Simulation summary

CrW₅B₈ (C2, monoclinic) by BEEF-vdW (remark: doubtful: it includes the strain energy of another functional's geometry) -> energy of mixing from Cr3B4 and W3B4 in the Immm structure -0.951 meV/atom